* NaAgO in #139: r²SCAN+rVV10 magnetic moment 0.00 μB/atom
* BaGa2Te4 in #97: DD-r²SCANH with spin-orbit coupling excess of the least direct gap over the band gap by DD-r2SCANH 0.60 eV
* GdTaPt6 in Fm-3m: r²SCAN (remark: the magnetic order is undecided) magnetic moment 0.88 μB/atom
* Cd2SiTe4 in #121: HSEsol calculated band gap 2.32 eV
* MgMnNiGa in #216: GGA-PBE volume 14.2 Å³/atom
* Mn7TaO12 in Im-3, double counting: following, kelvin: 600: PBEsol+DMFT at 600 K magnetic ions' share of the states at the poorer edge of the gap by DMFT, taken as 0 if there is no gap or a wide band sets it 0.0 %, mean lasting moment of the Mn atoms by DMFT 4.1 μB
* Mn2Ir in #123: r²SCAN density 12.06 g/cm³, energy above competing phases 13 meV/atom, cohesive energy 4.93 eV/atom, states at Fermi level 0.48 per eV per atom
* Li2CuN in #62: r²SCAN+rVV10 formation energy -0.36 eV/atom